| Crystal | Case | Method | Remark | Stable charge state at the VBM of 4H-SiC [e] | Defect charge state with the Fermi level at the conduction band edge of 4H-SiC [e] |
|---|---|---|---|---|---|
| C vacancy near the interface of SiO2 on 4H-SiC(11-20) | 2.2 Å into the 4H-SiC from interface 2, at a site bonded to 4 Si | HSE06 | one site in one model; shallow levels aren't counted; the defect moves or rebonds away from this site | 2 | 0.00 |